[r2SCAN+rVV10] Nb2O5(100) grown on MoN(11-20) (remark: this method missed its lab check): out-of-plane static permittivity of the film's bulk crystal = 39.3, electronic contribution to the film material's bulk dielectric constant along the normal = 5.78